Simulation summary

[r²SCAN] TlVO3 in Pbcm: electron mass (along b) = 3.8 m_e, electron mass (along c) = 5.5 m_e, electron mass (along a) = 27 m_e
[HSE06] GaTi4Se8 in #216: sizes of the largest moments within atomic spheres (Ti) = 0.68 μB
[r²SCAN+SOC] K2PI5 in #107: valence spin splitting = 200 meV, valence spin splitting coefficient α = 1.1 eV Å, conduction spin splitting = 8 meV, conduction spin splitting coefficient α = 0.15 eV Å
[r²SCAN] CoAl2 in #227: plasma frequency = 3.56 eV, rms Fermi velocity = 3.58 ×10⁵ m/s, resistivity times mean free path = 14.3 ×10⁻¹⁶ Ω m²